First-principles data

At the PBE+D3(BJ) level, ZrPtSe4 (P2/m, #10) (+2.25% shear strain between [001] and [010]) shows a mean distance to the nearest neighbour of 2.582 Å, a shortest distance from Zr to its first shell of neighbours of 2.663 Å and a longest distance from Zr to its first shell of neighbours of 2.690 Å.
At the PBEsol level, a two-dimensional (2D) nanosheet of KBiCl4 shows a mean distance to the nearest neighbour of 2.759 Å, a height between the outermost atoms of 3.005 Å, a lattice constant a of 4.160 Å and a mean distance from the K site to its 6 nearest neighbours of 3.120 Å.
According to PBE, Zn2PCl (P-4m2, #115) (on the lattice of Ni2PCl) has a mean distance to the nearest neighbour of 2.235 Å and a mean distance from the Zn site to its 4 nearest neighbours of 2.266 Å.
At the PBEsol level, Cu3Mn (Pmmm, #47) (on the lattice of Cu3Zn) shows a mean distance to the nearest neighbour of 2.529 Å and a mean distance from the Mn site to its 12 nearest neighbours of 2.570 Å.
According to PBEsol, a two-dimensional (2D) nanosheet of NbMoSe2Te2 (+3% biaxial strain in its plane) has a mean distance to the nearest neighbour of 2.627 Å, a height between the outermost atoms of 3.882 Å, a shortest distance from Se to its first shell of neighbours of 2.537 Å and a longest distance from Se to its first shell of neighbours of 2.647 Å.
At the PBEsol level, ZnSe (R3m, #160) (on the lattice of ZnS) shows a mean distance to the nearest neighbour of 2.317 Å and a mean distance from the Se site to its 4 nearest neighbours of 2.318 Å.
At the PBEsol level, ordered Cd0.75Zn0.25S (P-43m, #215) (on the lattice of Cd3ZnSe4) shows a mean distance to the nearest neighbour of 2.522 Å and a mean distance from the S site to its 4 nearest neighbours of 2.588 Å.
According to PBE, Lu2VCrO6 (P4/mmm, #123) (on the lattice of Pr2VCrO6) has a mean distance to the nearest neighbour of 2.085 Å and a mean distance from the Lu site to its 12 nearest neighbours of 2.741 Å.